When the Mo Σ13(134) grain boundary is calculated with r2SCAN (on a learned potential's structure, mesh ang: 45), the specific grain-boundary energy is 1.97 J/m².